{"formula": "rhombohedral lithium niobate", "sg": "R3c, No. 161", "case": "substitutional tungsten impurity at the niobium site (WNb)", "xc": "HSE", "remark": "spin-orbit coupling matters here, and is left out; a less sure level; less sure for a partly filled d or f shell; a charge may not be stable; the host's gap is unsure", "donor level (+/0) below Ec [eV]": 0.79, "acceptor level (0/-) below Ec [eV]": 0.62}